Computed values

| crystal | symmetry | theory | remark | E_mix (ref. Li2MgSnS4 and Li2MgSnSe4, both Pc) [meV/atom] |
|---|---|---|---|---|
| triclinic Li4 Mg2 S7 Se1 Sn2 | No. 1 | PBE0 | doubtful: it includes the strain energy of another functional's geometry | 0.630 |